First-principles data

| formula | space group | system | functional | remark | result |
|---|---|---|---|---|---|
| RbNaH₂O₂ | Pm | uniaxial [001] strain of -3% | SevenNet-0 (machine-learned potential) | - | energy relative to the unstrained structure 1.503 meV per atom; σ (uniaxial, tension positive) -0.961 GPa |
| anatase-type zirconium(IV) oxide | - | -1.5% isotropic strain within the (001) plane | DFT-PBE | - | energy relative to the unstrained structure 5.012 meV per atom; mean in-plane normal stress in the tension-positive convention -3.666 GPa |
| InAl₃AsBi₃ | Cm | -1.2% isotropic strain within the (001) plane | DFT-r2SCAN | - | energy relative to the unstrained structure 2.367 meV per atom; mean in-plane normal stress in the tension-positive convention -1.036 GPa |
| Ti4SeS7 | - | sheet, +1.5% uniaxial strain along a shortest lattice vector, other dimensions held | MACE-MPA-0 (machine-learned potential) | - | energy relative to the unstrained structure 2.008 meV per atom; in-plane uniaxial stress (+ tensile, − compressive) 1.234 N/m |
| Ti₃MoCN₃ | Amm2 | -2% isotropic strain within the (001) plane | GFN1-xTB (tight binding) | - | energy relative to the unstrained structure 7.466 meV per atom; mean in-plane normal stress in the tension-positive convention -6.942 GPa |
| YSc₂InN₄ | P4mm | -2.25% isotropic strain within the (001) plane | DFT-PBE | - | energy relative to the unstrained structure 13.09 meV per atom; mean in-plane normal stress in the tension-positive convention -7.258 GPa |
| Ga₃PAs₂ | Pmm2 | +2% isotropic strain within the (100) plane | PET-OMat-S (machine-learned potential) | - | energy relative to the unstrained structure 7.883 meV per atom; mean in-plane normal stress in the tension-positive convention 2.704 GPa |
| MoSTe | P3m1 | -2% isotropic strain within the (0001) plane | rVV10 | - | energy relative to the unstrained structure 10.39 meV per atom; mean in-plane normal stress in the tension-positive convention -3.924 GPa |
| Sn₃GeO₈ | Cmmm | ε = -3% along [001], all other strain components zero | rigid-ion Morse (force field) | - | energy relative to the unstrained structure 15.14 meV per atom; σ (uniaxial, tension positive) -14.87 GPa |
| In₂PSb | R3̄m | +2% isotropic strain within the (0001) plane | PET-OMat-S (machine-learned potential) | - | energy relative to the unstrained structure 2.544 meV per atom; mean in-plane normal stress in the tension-positive convention 0.917 GPa |
| 15R-ZnS | R3m | +4.5% shear strain between [11-20] and [1-100] | PET-OMat-S+D3(BJ) (machine-learned potential) | - | energy relative to the unstrained structure 3.975 meV per atom; stress in shear 1.469 GPa |
| WMo₃Te₈ | Pmm2 | +2% equibiaxial strain in (010), other strain components zero | rev-vdW-DF2 | - | energy relative to the unstrained structure 9.626 meV per atom; mean in-plane normal stress in the tension-positive convention 2.899 GPa |
| GeSi3 | P3m1 | +1% biaxial strain in the (10-10) plane | GFN1-xTB (tight binding) | - | energy relative to the unstrained structure 2.236 meV per atom; mean in-plane normal stress in the tension-positive convention 1.566 GPa |
| stannous selenide | - | 2D sheet, isotropic in-plane strain of +0.75% | DFT-PBE | - | energy relative to the unstrained structure 1.144 meV per atom; mean in-plane stress (σ_xx + σ_yy)/2 (negative in compression) 0.524 N/m |
| SrCaF4 | R-3m | -1.5% biaxial strain in the (0001) plane | DFT-PBE | - | energy relative to the unstrained structure 3.005 meV per atom; mean in-plane normal stress in the tension-positive convention -1.714 GPa |
| cesium hexaiodozirconate | Fm3̄m | +1.6% equibiaxial strain in (001), other strain components zero | PET-OMAD-S (machine-learned potential) | - | energy relative to the unstrained structure 1.458 meV per atom; mean in-plane normal stress in the tension-positive convention 0.332 GPa |
| BiRuO₃ | R3c | +2% isotropic strain within the (112̄0) plane | MACE-MPA-0 (machine-learned potential) | - | energy relative to the unstrained structure 3.429 meV per atom; mean in-plane normal stress in the tension-positive convention 2.127 GPa |
| rutile SnO2 | P42/mnm | +2% biaxial strain in the (110) plane, other dimensions held | DFT-r2SCAN | - | energy relative to the unstrained structure 16.45 meV per atom; mean in-plane normal stress in the tension-positive convention 10.35 GPa |
| Ag₂Al₃ | P3̄m1 | uniaxial [0001] strain of -1.5% | EAM (force field) | - | energy relative to the unstrained structure 1.158 meV per atom; σ (uniaxial, tension positive) -1.319 GPa |
| AgAlMo2O8 | P2 | -4.5% biaxial strain in the (001) plane | MACE-MPA-0 (machine-learned potential) | - | energy relative to the unstrained structure 28.20 meV per atom; mean in-plane normal stress in the tension-positive convention -8.969 GPa |
| MgMnSe₂ | Cm | +1.5% isotropic strain within the (001) plane | PET-OMat-S+D3(BJ) (machine-learned potential) | - | energy relative to the unstrained structure 1.981 meV per atom; mean in-plane normal stress in the tension-positive convention 0.818 GPa |
| HgBe₃S₂Se₂ | Pmm2 | +1% isotropic strain within the (010) plane | PET-OMAD-S (machine-learned potential) | - | energy relative to the unstrained structure 1.735 meV per atom; mean in-plane normal stress in the tension-positive convention 1.526 GPa |
| Hf₄TiCN₄ | R3m | -4.5% equibiaxial strain in (0001), other strain components zero | MACE-MPA-0 (machine-learned potential) | - | energy relative to the unstrained structure 108.8 meV per atom; mean in-plane normal stress in the tension-positive convention -38.02 GPa |
| vacancy-ordered double perovskite Cs2SnCl6 | Fm-3m | -1% biaxial strain in the (001) plane | CHGNet 0.3.0 (machine-learned potential) | - | energy relative to the unstrained structure 0.211 meV per atom; mean in-plane normal stress in the tension-positive convention -0.106 GPa |
| Pb₅SiC₂ | P3m1 | +1.5% equibiaxial strain in (0001), other strain components zero | SevenNet-0 (machine-learned potential) | - | energy relative to the unstrained structure 2.666 meV per atom; mean in-plane normal stress in the tension-positive convention 1.169 GPa |
| monoclinic gallium sesquioxide | - | shear strain of +3.38% between the [001] and [010] directions | DFT-PBEsol | - | energy relative to the unstrained structure 1.705 meV per atom; stress in shear 1.524 GPa |
| Mg₃CdO₄ | Pm3̄m | -0.5% isotropic strain within the (111) plane | DFT-r2SCAN | - | energy relative to the unstrained structure 1.062 meV per atom; mean in-plane normal stress in the tension-positive convention -1.727 GPa |
| PbSnSSe | P4/mmm | +2% uniaxial strain along [110] | LAK | - | energy relative to the unstrained structure 3.471 meV per atom; σ (uniaxial, tension positive) 1.892 GPa |
| BaSrZr₂O₆ | Pmm2 | uniaxial [100] strain of -3% | rigid-ion Morse (force field) | doubtful | energy relative to the unstrained structure 16.87 meV per atom; σ (uniaxial, tension positive) -13.06 GPa |
| Bi₂Se₂Te | - | 2D sheet, isotropic in-plane strain of +0.8% | DFT (LDA) | - | energy relative to the unstrained structure 0.905 meV per atom; mean in-plane stress (σ_xx + σ_yy)/2 (negative in compression) 0.626 N/m |
| In₇GaAs₆Sb₂ | Pm | -0.8% isotropic strain within the (100) plane | DFT-PBEsol | - | energy relative to the unstrained structure 1.184 meV per atom; mean in-plane normal stress in the tension-positive convention -0.800 GPa |
| h-TiAl₂ | - | uniaxial [100] strain of -1.2% | PET-OMat-S (machine-learned potential) | - | energy relative to the unstrained structure 0.936 meV per atom; σ (uniaxial, tension positive) -1.584 GPa |